Simulation summary

amorphous indium-gallium oxide (2:1 In:Ga), O atom (of a hydroxyl; neighbours In at 2.10 Å (which has 6 O), In at 2.12 Å (6 O); H at 0.982 Å; 0.98 Å from the defect) at interstitial H (charge +1; as a hydroxyl; nearest metals In at 2.5 Å, In at 2.5 Å, In at 2.6 Å, In at 2.9 Å and Ga at 3.0 Å), broadened by 1 eV, energy scale aligned to the experimental peak of ZnO
functional: LAK with a full core hole on r2SCAN geometries
remark: not checked against measurements; a learned potential made the glass
O K-edge σ_abs at peak 1 of 3: 1.10 Mb
X-ray absorption cross-section σ at the 2nd of 3 O K-edge peaks: 0.75 Mb
O K-edge XAS peak height (absolute cross section, 3rd of 3 peaks): 0.36 Mb

amorphous In-Ga-Zn oxide (In:Ga:Zn = 3:2:1), mean spectrum of 8 random O atoms, defect-free, quenched sample 7, 1 eV broadening, energy scale calibrated to ZnO's measured peak
functional: r2SCAN with a full core hole
remark: not checked against measurements; a learned potential made the glass
O K-edge σ_abs at peak 1 of 2: 0.95 Mb
X-ray absorption cross-section σ at the 2nd of 2 O K-edge peaks: 0.78 Mb

amorphous InGaZnO4 generated with a cooling rate of 270 K/ps, O atom (neighbours Zn at 1.93 Å (which has 4 O), Zn at 1.99 Å (5 O), Zn at 2.03 Å (6 O), In at 2.09 Å (5 O)), melt-quench model no. 7, without defects, 1 eV smearing, energy calibration from the experimental ZnO peak position
functional: LAK with a full core hole on r2SCAN geometries
remark: not checked against measurements; a learned potential made the glass
O K-edge σ_abs at peak 1 of 3: 1.06 Mb
X-ray absorption cross-section σ at the 2nd of 3 O K-edge peaks: 0.77 Mb
O K-edge XAS peak height (absolute cross section, 3rd of 3 peaks): 0.70 Mb

amorphous indium-gallium oxide (1:5 In:Ga), O atom (neighbours Ga at 1.86 Å (which has 4 O), Ga at 1.87 Å (4 O), Ga at 2.13 Å (5 O)), melt-quench model no. 3, without defects, 1 eV smearing, energy calibration from the experimental ZnO peak position
functional: LAK with a full core hole on r2SCAN geometries
remark: not checked against measurements; a learned potential made the glass
O K-edge σ_abs at peak 1 of 4: 1.10 Mb
X-ray absorption cross-section σ at the 2nd of 4 O K-edge peaks: 0.81 Mb
O K-edge XAS peak height (absolute cross section, 3rd of 4 peaks): 0.71 Mb
O K-edge NEXAFS peak height (absolute cross section, 4th of 4 peaks): 0.69 Mb

amorphous gallium-zinc oxide (1:1 Ga:Zn), O atom (of a hydroxyl; neighbours Ga at 1.88 Å (which has 4 O), Ga at 1.90 Å (4 O); H at 1.003 Å; 1.0 Å from the defect) at interstitial H (charge +1; as a hydroxyl; nearest metals Ga at 2.4 Å, Ga at 2.5 Å, Zn at 2.8 Å, Zn at 2.8 Å and Ga at 3.0 Å), broadened by 1 eV, energy scale aligned to the experimental peak of ZnO
functional: r2SCAN with half a core hole
remark: not checked against measurements; a learned potential made the glass
O K-edge σ_abs at peak 1 of 2: 1.25 Mb
X-ray absorption cross-section σ at the 2nd of 2 O K-edge peaks: 1.32 Mb

amorphous mixed oxide of indium, gallium and zinc in the atomic proportions 1:3:2, O atom (of a hydroxyl; neighbours Ga at 1.91 Å (which has 4 O), Ga at 1.94 Å (5 O); H at 0.997 Å; 1.0 Å from the defect) at interstitial H (charge +1; as a hydroxyl; nearest metals Ga at 2.4 Å, Ga at 2.5 Å, Ga at 2.5 Å, Zn at 2.6 Å and In at 3.1 Å), broadened by 1 eV, energy scale aligned to the experimental peak of ZnO
functional: r2SCAN with a full core hole
remark: not checked against measurements; a learned potential made the glass
O K-edge σ_abs at peak 1 of 2: 0.96 Mb
X-ray absorption cross-section σ at the 2nd of 2 O K-edge peaks: 1.57 Mb

amorphous gallium-zinc oxide (1:2 Ga:Zn), mean spectrum of 56 random O atoms, undefected, smeared by 1 eV, with the energy correction that puts the ZnO peak at its measured position
functional: r2SCAN with half a core hole
remark: not checked against measurements; a learned potential made the glass
cross-section at the top of the only O K-edge NEXAFS peak: 1.11 Mb

a-Ga2O3, O atom (neighbours Ga at 1.79 Å (which has 4 O), Ga at 1.82 Å (5 O)), melt-quench model no. 6, without defects, 1 eV smearing, energy calibration from the experimental ZnO peak position
functional: r2SCAN with a full core hole
remark: not checked against measurements; a learned potential made the glass
O K-edge σ_abs at peak 1 of 2: 1.02 Mb
X-ray absorption cross-section σ at the 2nd of 2 O K-edge peaks: 0.73 Mb

amorphous indium-gallium oxide (3:1 In:Ga), O atom (neighbours Ga at 1.92 Å (which has 6 O), In at 2.13 Å (6 O), In at 2.20 Å (6 O), In at 2.23 Å (5 O)), melt-quench model no. 6, without defects, 1 eV smearing, energy calibration from the experimental ZnO peak position
functional: LAK with a full core hole on r2SCAN geometries
remark: not checked against measurements; a learned potential made the glass
O K-edge σ_abs at peak 1 of 2: 0.79 Mb
X-ray absorption cross-section σ at the 2nd of 2 O K-edge peaks: 0.82 Mb

amorphous mixed oxide of indium, gallium and zinc in the atomic proportions 2:1:1, O atom (neighbours Ga at 1.81 Å (which has 4 O), Zn at 1.95 Å (4 O), In at 2.04 Å (5 O)), melt-quench model no. 5, without defects, 1 eV smearing, energy calibration from the experimental ZnO peak position
functional: r2SCAN with a full core hole
remark: not checked against measurements; a learned potential made the glass
O K-edge σ_abs at peak 1 of 4: 0.82 Mb
X-ray absorption cross-section σ at the 2nd of 4 O K-edge peaks: 0.91 Mb
O K-edge XAS peak height (absolute cross section, 3rd of 4 peaks): 0.75 Mb
O K-edge NEXAFS peak height (absolute cross section, 4th of 4 peaks): 0.57 Mb

amorphous In-Ga-Zn oxide (In:Ga:Zn = 1:1:2), O atom (of a hydroxyl; neighbours Ga at 1.87 Å (which has 4 O), In at 2.16 Å (5 O); H at 1.006 Å; 1.01 Å from the defect) at interstitial H (charge +1; as a hydroxyl; nearest metals Ga at 2.5 Å, Zn at 2.6 Å, Ga at 2.7 Å, In at 2.7 Å and In at 2.8 Å), 1 eV broadening, energy scale calibrated to ZnO's measured peak
functional: LAK with a full core hole on r2SCAN geometries
remark: not checked against measurements; a learned potential made the glass; includes a lasting rearrangement of the glass
O K-edge σ_abs at peak 1 of 2: 0.79 Mb
X-ray absorption cross-section σ at the 2nd of 2 O K-edge peaks: 1.61 Mb

amorphous mixed oxide of indium, gallium and zinc in the atomic proportions 3:1:2, O atom (neighbours Zn at 2.05 Å (which has 4 O), In at 2.08 Å (5 O), In at 2.13 Å (5 O), Zn at 2.21 Å (4 O); 2.48 Å from the defect) at an O vacancy (charge +2; the missing O was bonded to 2 In and 1 Zn; nearest metals Zn at 2.2 Å, In at 2.3 Å, In at 2.4 Å, Zn at 2.7 Å and In at 3.0 Å), broadened by 1 eV, energy scale aligned to the experimental peak of ZnO
functional: r2SCAN with a full core hole
remark: not checked against measurements; a learned potential made the glass; includes a lasting rearrangement of the glass
O K-edge σ_abs at peak 1 of 3: 1.07 Mb
X-ray absorption cross-section σ at the 2nd of 3 O K-edge peaks: 0.73 Mb
O K-edge XAS peak height (absolute cross section, 3rd of 3 peaks): 0.71 Mb

amorphous indium-zinc oxide (1:2 In:Zn), O atom (neighbours Zn at 1.98 Å (which has 4 O), Zn at 2.03 Å (4 O), In at 2.20 Å (5 O), In at 2.24 Å (6 O)), melt-quench model no. 6, without defects, 1 eV smearing, energy calibration from the experimental ZnO peak position
functional: LAK with a full core hole on r2SCAN geometries
remark: not checked against measurements; a learned potential made the glass
O K-edge σ_abs at peak 1 of 2: 1.11 Mb
X-ray absorption cross-section σ at the 2nd of 2 O K-edge peaks: 0.38 Mb

amorphous mixed oxide of indium, gallium and zinc in the atomic proportions 10:1:1, O atom (neighbours In at 2.06 Å (which has 5 O), In at 2.10 Å (5 O), In at 2.17 Å (5 O); 2.54 Å from the defect) at an O vacancy (charge 0; the missing O was bonded to 3 In and 1 Ga; nearest metals Ga at 1.5 Å, In at 2.2 Å, In at 2.2 Å, In at 2.8 Å and In at 3.6 Å), broadened by 1 eV, energy scale aligned to the experimental peak of ZnO
functional: r2SCAN with a full core hole
remark: not checked against measurements; a learned potential made the glass; the structure isn't a minimum in HSE06; includes a lasting rearrangement of the glass
O K-edge σ_abs at peak 1 of 3: 0.81 Mb
X-ray absorption cross-section σ at the 2nd of 3 O K-edge peaks: 0.71 Mb
O K-edge XAS peak height (absolute cross section, 3rd of 3 peaks): 0.62 Mb

amorphous indium-gallium oxide (1:2 In:Ga), O atom (neighbours Ga at 1.81 Å (which has 5 O), Ga at 1.87 Å (5 O), In at 2.05 Å (7 O)), melt-quench model no. 1, without defects, 1 eV smearing, energy calibration from the experimental ZnO peak position
functional: LAK with a full core hole on r2SCAN geometries
remark: not checked against measurements; a learned potential made the glass
O K-edge σ_abs at peak 1 of 3: 1.12 Mb
X-ray absorption cross-section σ at the 2nd of 3 O K-edge peaks: 0.80 Mb
O K-edge XAS peak height (absolute cross section, 3rd of 3 peaks): 0.69 Mb

amorphous mixed oxide of indium, gallium and zinc in the atomic proportions 2:1:3, O atom (neighbours Ga at 1.86 Å (which has 4 O), Zn at 1.89 Å (4 O), In at 2.15 Å (6 O)), melt-quench model no. 6, without defects, 1 eV smearing, energy calibration from the experimental ZnO peak position
functional: r2SCAN with a full core hole
remark: not checked against measurements; a learned potential made the glass
cross-section at the top of the only O K-edge NEXAFS peak: 1.26 Mb